DFT results

Within r2SCAN+SOC + Boltzmann transport with a constant relaxation time, NiLu (Pnma) (r2SCAN structure, axes b < c < a) (remark: the same calculation in r2SCAN missed its lab check on Hall coefficients for a constant mean free path; a component's sign depends on the scattering that is assumed; so anisotropic that a polycrystal's value can lie far from the mean) is found to have an ordinary weak-field Hall coefficient at 295 K (negative if electron-like) (field along a) of 0.941 ×10⁻¹⁰ m³/C, an ordinary weak-field Hall coefficient at 295 K (negative if electron-like) (field along b) of -0.837 ×10⁻¹⁰ m³/C, an ordinary weak-field Hall coefficient at 295 K (negative if electron-like) (field along c) of 2.43 ×10⁻¹⁰ m³/C and an ordinary weak-field Hall coefficient at 295 K (negative if electron-like) (averaged over directions) of 0.844 ×10⁻¹⁰ m³/C.
Within PBEsol, an Ag_3 cluster adsorbed on the α-cristobalite SiO₂(101) surface at a coverage of 4.9 single silanols/nm² (unreacted with the surface) (remark: the same calculation in r2SCAN+rVV10 missed its lab check; may include a change of the surface itself) is found to have an energy of the heaped or upright form less the flat-lying form of -0.10 eV.
Within LAK on r2SCAN geometries, the O atom (of those within 4 Å) whose 1s level changes most at an O vacancy holding two H (charge 0) in amorphous InGaZnO₄ generated with a cooling rate of 270 K/ps (remark: such values missed their lab check; a learned potential made the glass; some sites include a lasting rearrangement of the glass) is found to have a size of the quadrupole coupling C_Q of ¹⁷O (mean over 8 sites) of 3.51 MHz, a size of the quadrupole coupling C_Q of ¹⁷O (lowest of 8 sites) of 0.74 MHz, a size of the quadrupole coupling C_Q of ¹⁷O (highest of 8 sites) of 6.33 MHz and a scatter (1σ) of the size of the quadrupole coupling C_Q of ¹⁷O (over 8 sites) of 2.05 MHz.
Within r2SCAN, an O atom (bonded to 3 In and 1 Zn; 2.73 Å from the defect) at an O vacancy holding one H (charge +1; as H on metal; the missing O was bonded to 3 In and 1 Zn; nearest metals Zn at 1.8 Å, In at 2.1 Å, In at 2.3 Å, In at 2.6 Å and In at 3.4 Å) in amorphous oxide of In and Zn in the atomic ratio 2:1 (remark: not checked against measurements; a learned potential made the glass; without the cell's charged background, about 0.2 eV higher per unit of positive charge; with the core hole its sign may differ) is found to have an initial-state O 1s binding-energy shift (relative to its element's mean in the defect-free film) of 0.74 eV and an initial-state O 1s binding-energy shift (relative to the same atom without the defect) of 0.34 eV.
A surface Si atom (bonded to 3 Co, and to O of the adsorbate; 0.1 Å above the adsorbate-free surface's top heavy atom) beside intact adsorbed HCHO on uncovered (111) face of CoSi₂ with a terminal silicon–cobalt–silicon trilayer (coverage 0.91 per nm²) was studied in r2SCAN on r2SCAN+rVV10 geometries, where its Bader charge of Si (ground state) equals 1.09 e and its Bader charge of Si (with the core hole, counting its charge) equals 0.37 e.
a substrate-free (-201) film of beta-Ga₂O₃ (C2/m) made up of 6 cationic layers (indexed on a 12.2 × 3.0 × 5.8 Å cell, in-plane lattice relaxed, with areas as cut, bare) was studied in one-shot HSE06 on r2SCAN+rVV10 orbitals and geometries (remark: this method missed its lab check; the k-mesh can miss a band edge), where its ionisation energy (from the bulk band edge, mean of both faces) equals 9.14 eV.
An O atom (bonded to 4 In; 3.51 Å from the defect) at an O vacancy holding one H (charge -1; as H on metal; the missing O was bonded to 2 In and 1 Ga; nearest metals In at 2.0 Å, In at 2.0 Å, In at 3.4 Å, In at 3.4 Å and In at 3.5 Å) in amorphous oxide of In and Ga in the atomic ratio 3:1 was studied in r2SCAN (remark: not checked against measurements; a learned potential made the glass; metals trap two of the electrons, and in HSE06 such forms are almost never as stable as charge +1; without the cell's charged background, about 0.2 eV higher per unit of positive charge; with the core hole its sign may differ), where its initial-state O 1s binding-energy shift (relative to its element's mean in the defect-free film) equals 0.48 eV and its initial-state O 1s binding-energy shift (relative to the same atom without the defect) equals 0.06 eV.
the ligand detachment step on Cu(111) (Cu(CH₃C(O)CHC(CH₂)O)(P(CH₃)₃)* → CH₃C(O)CHC(CH₂)O* + Cu(P(CH₃)₃)*) was studied in optB88-vdW//rev-vdW-DF2 (remark: this method puts whole depositions too far uphill), where its reaction energy (each species adsorbed separately) equals 0.50 eV.